{"compound": "Cd2Li2Na2Se3S", "space_group": "C2, monoclinic", "method": "r2SCAN meta-GGA", "hole mass (harmonic mean over directions) [m_e]": 0.641}
{"compound": "Fr2KScBr2Cl4", "space_group": "I4/mmm", "method": "AM05", "remark": "doubtful", "hole mass (harmonic mean over directions) [m_e]": 2.110}
{"compound": "Al8As7Sb", "space_group": "P-4m2, tetragonal", "method": "DFT (PBEsol)", "remark": "doubtful", "hole mass (harmonic mean over directions) [m_e]": 0.234}
{"compound": "Fr2Na2TeSe", "space_group": "Imma", "method": "TASK", "hole mass (harmonic mean over directions) [m_e]": 1.218}
{"compound": "CsLiHfBr4Cl2", "space_group": "C2", "method": "DFT (PBEsol)", "remark": "doubtful", "hole mass (harmonic mean over directions) [m_e]": 5.961}
{"compound": "strontium actinium gallium oxide SrAcGaO4", "space_group": "I4mm, tetragonal", "method": "HLE16", "hole mass (harmonic mean over directions) [m_e]": 2.437}
{"compound": "scandium indium nitride ScIn2N3", "space_group": "Imm2, orthorhombic", "method": "DFT (PBEsol)", "hole mass (harmonic mean over directions) [m_e]": 1.079, "shear modulus (Hill average) [GPa]": 45.88, "Young's modulus (Hill average) [GPa]": 124.1, "Poisson's ratio (Hill average)": 0.352, "longitudinal speed of sound in a polycrystal [km/s]": 5.863}
{"compound": "scandium indium gallium nitride Sc2In2Ga3N7", "space_group": "R3m, rhombohedral", "method": "r2SCAN meta-GGA", "hole mass (harmonic mean over directions) [m_e]": 0.610}
{"compound": "Lu2Sc3In2N7", "space_group": "R3m", "method": "DFT (PBEsol)", "hole mass (harmonic mean over directions) [m_e]": 0.413, "shear modulus (Hill average) [GPa]": 122.5, "Young's modulus (Hill average) [GPa]": 304.0, "elastic constant C11 [GPa]": 386.7, "elastic constant C12 [GPa]": 108.3}
{"compound": "beryllium tin lead phosphide Be2SnPbP4", "space_group": "I-4, tetragonal", "method": "r2SCAN meta-GGA", "hole mass (harmonic mean over directions) [m_e]": 0.205}
{"compound": "iron titanium silicide Fe3TiSi2", "space_group": "P-3m1, trigonal", "method": "SCAN+rVV10", "hole mass (harmonic mean over directions) [m_e]": 0.564}
{"compound": "Ca3AsIBr2", "space_group": "P4/mmm, tetragonal", "method": "r2SCAN meta-GGA", "hole mass (harmonic mean over directions) [m_e]": 0.394}
{"compound": "RaP2O6", "space_group": "P-31m", "method": "r2SCAN+D3(BJ)", "remark": "doubtful", "hole mass (harmonic mean over directions) [m_e]": 2.739}
{"compound": "aluminum tin sulfide Al2SnS", "space_group": "I-42d, tetragonal", "method": "DFT (PBEsol)", "hole mass (harmonic mean over directions) [m_e]": 0.934, "shear modulus (Hill average) [GPa]": 24.85, "Young's modulus (Hill average) [GPa]": 64.89, "elastic constant C11 [GPa]": 73.86, "elastic constant C12 [GPa]": 48.50}
{"compound": "Mo2S3Te", "space_group": "Pm, monoclinic", "method": "rev-vdW-DF2", "hole mass (harmonic mean over directions) [m_e]": 1.024}
{"compound": "Ba2TiGeO6", "space_group": "Fm-3m", "method": "OFR2", "remark": "doubtful", "hole mass (harmonic mean over directions) [m_e]": 1.114}